DFT results

compound & symmetry & system & functional & C$_Q$(¹¹B) [MHz] & spin density integrated over the atom's Voronoi cell [electrons] \\
\hline
cubic BN & F-43m & N antisite on the B site (NB), charge +1, spin 1/2, about C3v symmetry, nucleus: B with 4 N at 1.54 to 1.63 Å, 3.12 Å from the atom with the most spin, mean of 6 alike & r²SCAN on HSE06 geometries & 0.99 & 0.002 \\